Computed values

Formula, Symmetry, Method, Bulk modulus [GPa]
Li2Mg6Cu, P-62m, r2SCAN, 37
Mg16Co15PbGe16, I-42m, r2SCAN, 84
Ba2HgO3, R-3m, r2SCAN, 61
IrNb15N20, Cm, r2SCAN, 280
Cs3MgF5, P4/mmm, r2SCAN, 34
Fe9Ti3O16, P-1, r²SCAN+U, 168
GdMoC2, Pnma, r2SCAN, 198
La4CoSn8, Pmm2, r2SCAN, 55
Sc3Te4, R-3m, r²SCAN+rVV10, 36
LaCuZn3, Cmcm, r²SCAN+rVV10, 82
KCu3O4, Cmmm, r2SCAN, 61
V2SiO5, I4_1/amd, r2SCAN, 201
Hg2Tl7, C2/m, r²SCAN+rVV10, 36
Y3Si2, P4/mbm, r2SCAN, 79
ScHf2Sb, Cmcm, r2SCAN, 94
Hf3HgN, Cmcm, r2SCAN, 164
Sr15CuGe16O48, I4mm, r2SCAN, 184
Sn5SbTe4, I4/mmm, r²SCAN+rVV10, 48
Y4N3, R-3m, r²SCAN+rVV10, 117
Ca3Cu2Ge3O12, Ia-3d, r²SCAN+rVV10, 143
GeV2O6, P-1, r²SCAN+U, 153
FeAl3, P42/mnm, r²SCAN+rVV10, 122
Ba6Nb5S17, P1, r2SCAN, 36
VAu5, C2/m, r2SCAN, 145